{"compound": "Ca2ZnHfO5", "space_group": "Pnma", "method": "r2SCAN", "mass density [g/cm³]": 5.60, "energy relative to competing phases [meV atom⁻¹]": 41, "cohesive energy [eV per atom]": 5.98}
{"compound": "Na6Ba2SrTe6", "space_group": "R-3", "method": "PBEsol", "formation enthalpy [eV per atom]": -1.2}